Computed values

[RPBE//r²SCAN+rVV10] initially bare amorphous Al2O3, after replacing 2.7 O per nm² by S, reaction O(surface) + 1/2 S2(g) → S(surface) + 1/2 O2(g), 1.11 nm² cell (remark: not checked against measurements; a rebuilt layer, which a real surface needn't reach; one patch of a glass that a learned potential made): mean reaction energy (from zero up to this coverage) = 1.71 eV
[r²SCAN+rVV10] initially bare Mo(211), after adsorbing 8.3 N per nm², reaction 1/2 N2(g) → N(surface), 0.97 nm² cell (remark: this method missed its lab check; a rebuilt layer, which a real surface needn't reach; r2SCAN+rVV10's magnetism here may be an artefact): mean reaction energy (from zero up to this coverage) = -1.70 eV, mean reaction energy (from 6.2 per nm² up to this coverage) = -1.73 eV
[rev-vdW-DF2//r²SCAN+rVV10] initially clean Si(111)-(2×2) adatom–rest-atom surface after adsorption of 5.2 I atoms per nm², reaction I(g) → I(surface), A = 1.53 nm² per surface cell (remark: r2SCAN+rVV10 missed its lab check on metals; a rebuilt layer, which a real surface needn't reach): mean reaction energy (from zero up to this coverage) = -2.93 eV
[RPA@PBEsol//r²SCAN+rVV10] HF/GeO2(110) (rutile, 3.7 molecules nm⁻² adsorbed on the clean surface), reaction HF(g) → HF(surface, split or whole), A = 1.07 nm² per surface cell (remark: not checked against measurements; sensitive to the slab's thickness): mean reaction energy (from zero up to this coverage) = -1.55 eV
[rev-vdW-DF2//r²SCAN+rVV10] initially bare 4H-SiC(11-20), after adsorbing 11.2 HCl per nm², reaction HCl(g) → HCl(surface, split or whole), 1.07 nm² cell (remark: r2SCAN+rVV10 missed its lab check on metals; a rebuilt layer, which a real surface needn't reach): mean reaction energy (from zero up to this coverage) = -2.33 eV, mean reaction energy (from 7.5 per nm² up to this coverage) = -0.46 eV
[r²SCAN+rVV10] Br-adsorbed Al(100) (θ = 12.6 Br/nm², initially adsorbate-free surface), reaction HBr(g) → Br(surface) + 1/2 H2(g), A = 1.27 nm² per surface cell (remark: this method missed its lab check; a rebuilt layer, which a real surface needn't reach): mean reaction energy (from zero up to this coverage) = -1.42 eV
[r²SCAN+rVV10] O-adsorbed Ag(111) (θ = 1.2 O/nm², initially adsorbate-free surface), reaction O(g) → O(surface), A = 0.86 nm² per surface cell (remark: this method missed its lab check): mean reaction energy (from zero up to this coverage) = -3.49 eV
[HSE06//r²SCAN+rVV10] rutile SnO2 with 4.7 substitutions per nm² (2 Br for one O) on its originally clean (110) facet, reaction O(surface) + 2 HBr(g) → 2 Br(surface) + H2O(g), A = 1.29 nm² per surface cell (remark: not checked against measurements; sensitive to the slab's thickness): mean reaction energy (from zero up to this coverage) = -1.16 eV, mean reaction energy (from 3.1 per nm² up to this coverage) = 0.16 eV
[RPBE//r²SCAN+rVV10] S-exchanged, initially bare MgO(100) (8.5 O nm⁻² replaced), reaction O(surface) + H2S(g) → S(surface) + H2O(g), A = 1.41 nm² per surface cell (remark: not checked against measurements; a rebuilt layer, which a real surface needn't reach): mean reaction energy (from zero up to this coverage) = 0.65 eV, mean reaction energy (from 5.7 per nm² up to this coverage) = 0.69 eV
[rev-vdW-DF2//r²SCAN+rVV10] Ge(100)-(2×1), with one Cl on each dimer atom, after replacing 4.7 Cl per nm² by F, reaction Cl(surface) + 1/2 F2(g) → F(surface) + 1/2 Cl2(g), 1.28 nm² cell (remark: r2SCAN+rVV10 missed its lab check on metals): mean reaction energy (from zero up to this coverage) = -1.48 eV
[RPBE//r²SCAN+rVV10] N-adsorbed Nb(110) (θ = 1.1 N/nm², initially adsorbate-free surface), reaction NH3(g) → N(surface) + 3/2 H2(g), A = 0.92 nm² per surface cell (remark: r2SCAN+rVV10 missed its lab check): mean reaction energy (from zero up to this coverage) = -1.53 eV
[rev-vdW-DF2//r²SCAN+rVV10] diamond(100)-(2×1), with one H on each dimer atom, after replacing 15.8 H per nm² by Br, reaction H(surface) + 1/2 Br2(g) → Br(surface) + 1/2 H2(g), A = 1.01 nm² per surface cell (remark: r2SCAN+rVV10 missed its lab check on metals; a rebuilt layer, which a real surface needn't reach): mean reaction energy (from zero up to this coverage) = 1.57 eV